First-principles data

r2SCAN predicts that HfGe3O8 (Cmmm) has a crystal density of 7.169 g/cc, an average nearest-neighbour interatomic distance of 1.911 Å, a lattice constant a of 6.327 Å, a b of 6.452 Å, a unit-cell edge length c of 5.950 Å and an average Hf-site bond length (6 nearest neighbors) of 2.042 Å.

PBEsol predicts that TiZrN₂ (P6̄m2, hexagonal) has a Debye temperature from elastic wave velocities of 721.1 K.